Within r2SCAN, CuMnNp2O8 (Cmmm, no. 65) is found to have a site moments (Cu) of -0.62 μB, a site moments (Mn) of 3.18 μB and a site moments (Np) of 1.38 μB.
Within r2SCAN, Zr5VSb2 (I4/mcm, no. 140) is found to have a mean Bader charge (Zr) of 0.93 e, a mean Bader charge (V) of -1.26 e and a mean Bader charge (Sb) of -1.70 e.